- the aqueous cleavage of the Si-N bond of Si(OH)F2-NHSiH3 (a cluster model of silicon nitride) by F⁻, 3 further explicit waters, etchant at 1 mol/L, associative path: ωB97M-V/SMD//B3LYP-D4 (remark: this method missed its lab check) relative free energy ΔG of the adduct INT3 at 25 °C with the separated reactants as reference -11.8 kJ/mol, fourth transition-state free energy with respect to infinitely separated reactants (silicon–nitrogen bond cleavage, 25 °C) -0.3 kJ/mol, relative Gibbs energy of the post-reaction complex (25 °C, separated reactants as zero) -33.3 kJ/mol
- the aqueous cleavage of the Si-O bond of SiF3-OSi(OH)3 (a cluster model of SiO2) by water (helped by NH3), 3 further explicit waters, etchant at 1 mol/L, associative path: PBE0-D3(BJ)/SMD//B3LYP-D4 (remark: this method missed its lab check) relative free energy ΔG of the adduct INT3 at 25 °C with the separated reactants as reference -17.4 kJ/mol, Gibbs free energy of the fourth transition state (3 H transfers) relative to the separated reactants at 25 °C 14.4 kJ/mol, ΔG(INT4) vs. separated reactants (adduct, 25 °C) 8.1 kJ/mol, relative free energy ΔG of the Si–O bond-breaking transition state TS5 at 25 °C (separated reactants taken as zero) 13.4 kJ/mol, relative Gibbs energy of the post-reaction complex (25 °C, separated reactants as zero) -43.5 kJ/mol